La4H3FCl8 [Imm2] was studied in HSE06+D3, where its average distance from F to its 3 nearest neighbors equals 2.370 angstrom.